Computed values

| formula | symmetry | system | method | result |
|---|---|---|---|---|
| tetragonal NiSi$_{3}$P$_{4}$ | I-42m, no. 121 | p-type carriers | HSE06+SOC | Seebeck coefficient at 300 K and a carrier concentration of 1e+18 cm⁻³ 503 μV/K; Seebeck coefficient at 300 K and a carrier concentration of 1e+19 cm⁻³ 308 μV/K; Seebeck coefficient at 300 K and a carrier concentration of 1e+20 cm⁻³ 145 μV/K; Seebeck coefficient at 300 K and a carrier concentration of 1e+21 cm⁻³ 64 μV/K |
| orthorhombic MgNaF$_{3}$ | Cmcm, no. 63 | electrons in the conduction band | r2SCAN+SOC | Seebeck coefficient at 900 K and a carrier concentration of 1e+18 cm⁻³ -558 μV/K; Seebeck coefficient at 900 K and a carrier concentration of 1e+19 cm⁻³ -361 μV/K; Seebeck coefficient at 900 K and a carrier concentration of 1e+20 cm⁻³ -175 μV/K |